When Sn substituting for Ga (next to 4 N) in Ga3Al2N4P (Cm) (1 in 9) is calculated with PET-OMat-S (machine-learned potential), the ΔE_sub is 2.53 eV.
We ran r²SCAN on a Pb-on-Ga substitution in tetragonal In₂Ga₂PAs₃ (P4̄m2) (1 in 8) (remark: doubtful) and found that its ΔE_sub is 1.57 eV.
When a Lu-on-Sn substitution in kesterite-type Cu₂ZnSnSe₄ (1 in 4) is calculated with SOGGA, the ΔE_sub is -2.10 eV.
We ran mBEEF on an As-on-Se substitution in rhombohedral Mg₄SeTe₃ (R3m) (1 in 4) (remark: doubtful: it includes the strain energy of another functional's geometry) and found that its ΔE_sub is 2.71 eV.
When Zr substituting for V in VW (Pm-3m) (1 in 16) is calculated with PBEsol, the ΔE_sub is 1.39 eV.
When an Y-on-Zr substitution (15-fold site) in monoclinic Zr₃Pd₂Zn₇ (C2/m) (1 in 9) is calculated with PET-OMAD-S (machine-learned potential), the ΔE_sub is 0.01 eV.
We ran r²SCAN on Ge substituting for Ga (5-fold site) in SrAu2Ga2 (Cmme) (1 in 12) and found that its ΔE_sub is 0.22 eV.
When a Ge-on-Si substitution in orthorhombic CdZn₃Si₂O₈ (Imm2) (1 in 4) is calculated with PET-OMat-S (machine-learned potential), the ΔE_sub is 2.56 eV.
We ran PBEsol on a Rh-on-Co substitution in rhombohedral TlCoB₂O₆ (R3̄) (1 in 4) and found that its ΔE_sub is 0.62 eV.
We ran r²SCAN on a Si-on-O substitution (next to 1 Sn) in Ruddlesden-Popper Ba₂SnO₄ (1 in 20) and found that its ΔE_sub is 8.12 eV.
When a Br-on-S substitution (site 3 of 5) in trigonal Zr₂Sn₃S₅Se₅ (P3m1) (1 in 15) is calculated with HSE06+D3(BJ) (remark: doubtful: it includes the strain energy of another functional's geometry), the ΔE_sub is 0.23 eV.
When a Ga-on-Zn substitution in orthorhombic Mg₄NiZn (Fmmm) (1 in 4) is calculated with optB88-vdW (remark: doubtful: it includes the strain energy of another functional's geometry), the ΔE_sub is -0.16 eV.
We ran PBEsol on a B-on-C substitution in tetragonal Sr₂IrAuC (P4/mmm) (1 in 6) and found that its ΔE_sub is 0.78 eV.
When a vanadium-on-Hf substitution in C14 HfMn₂ (1 in 12) is calculated with r2SCAN+rVV10 (remark: doubtful: the cells may be in different spin or electronic states, so their differences needn't come from the stated change), the ΔE_sub is 0.50 eV.
When a Mo-on-Ti substitution (site 1 of 2) in rhombohedral HfTi₂Cr₂N₅ (R3m) (1 in 8) is calculated with PBEsol, the ΔE_sub is 2.90 eV.
When a Sb-on-Sn substitution in monoclinic AgSn₂Bi (P2₁/m) (1 in 12) is calculated with r²SCAN, the ΔE_sub is 0.00 eV.
We ran PET-OMat-S (machine-learned potential) on a Ni-on-Co substitution in tetragonal Fe₂CoPd₉ (P4/mmm) (1 in 4) and found that its ΔE_sub is -0.13 eV.
We ran optPBE-vdW on a Ta-on-Sc substitution (14-fold site) in orthorhombic Mg₅Sc₃ (Cmmm) (1 in 12) (remark: doubtful: it includes the strain energy of another functional's geometry) and found that its ΔE_sub is 1.51 eV.
We ran LDA on a Te-on-S substitution (site 4 of 4) in triclinic K₄PdP₂S₈ (P1̄) (1 in 16) (remark: doubtful: it includes the strain energy of another functional's geometry) and found that its ΔE_sub is 1.04 eV.
When an In-on-Al substitution (14-fold site) in tetragonal ScTiNi₄Al₂ (P4/mmm) (1 in 8) is calculated with PBEsol, the ΔE_sub is 0.60 eV.
We ran optB88-vdW on a Sb-on-Pd substitution (11-fold site) in trigonal Pd₂Ge (P31m) (1 in 18) (remark: doubtful: it includes the strain energy of another functional's geometry) and found that its ΔE_sub is 1.89 eV.
When a Zn-on-Cu substitution in rhombohedral K₅CuSb₂ (R3̄m) (1 in 4) is calculated with r²SCAN (remark: doubtful), the ΔE_sub is 0.54 eV.
When a Ge-on-Ni substitution in tetragonal HfNi₂Si₂ (I4/mmm) (1 in 10) is calculated with r2SCAN+rVV10, the ΔE_sub is 2.42 eV.
When P substituting for Te (site 3 of 3) in Sc5SiTe5 (P-1) (1 in 15) is calculated with PBEsol, the ΔE_sub is 0.21 eV.